Calculated properties

Formula & Symmetry & Method & Result \\
\hline
Pa$_{3}$Cs$_{2}$O$_{8}$ & C2/m & HSE & magnitude of the largest Pa magnetic moment within atomic spheres 0.64 Bohr magnetons \\
K3CuCd2F9 & C2/m & HSE & magnitude of the largest Cu magnetic moment within atomic spheres 0.83 Bohr magnetons \\